First-principles data

Compound & Space group & System & Functional & Remark & Formation energy [eV per atom] \\
\hline
Hf$_5$P$_5$O$_2$ & No. 12 & - & LDA & doubtful: it includes the strain energy of another functional's geometry & -1.68 \\
Hg$_2$Ge$_2$N$_3$Cl$_3$ & No. 146 & - & r2SCAN & - & 0.01 \\
SnGe4Si7 & Cm & - & r2SCAN & - & 0.06 \\
Y-Ag-Al compound YAg$_2$Al$_3$ & No. 191 & - & PBEsol & - & -0.33 \\
SnGe$_3$Se$_4$ & No. 2 & - & rev-vdW-DF2 & - & -0.30 \\
vanadium titanium niobium silicide VTi$_2$NbSi$_8$ & No. 38 & - & PBE & - & -0.43 \\
CdSnO3 & Pnma & - & MACE-MPA-0+D3(BJ) (machine-learned potential) & - & -1.66 \\
Ge2HfTiO8 & Immm & - & PBEsol & - & -2.55 \\
SmFe2Zn & #62 & - & PBE & - & 0.08 \\
Mg3NH3 & Pm-3m & - & PET-MAD-S 1.6 (machine-learned potential) & - & -0.54 \\
strontium hafnium ruthenium silicide SrHfRu$_2$Si$_2$ & No. 99 & - & r2SCAN & doubtful: it includes the strain energy of another functional's geometry & -0.58 \\
V3CN2 & C2/m & - & PBEsol & - & -0.97 \\
Heusler LiAg$_2$Sn & No. 225 & - & PBEsol & - & -0.26 \\
SnGeTe$_2$ & No. 12 & C2/m order & SCAN & doubtful: it includes the strain energy of another functional's geometry & -0.10 \\
tin zinc selenide Sn$_2$ZnSe$_3$ & No. 164 & - & optB86b-vdW & doubtful: it includes the strain energy of another functional's geometry & -0.43 \\
calcium strontium hafnium oxide CaSrHf$_2$O$_6$ & No. 25 & - & PBE & - & -3.26 \\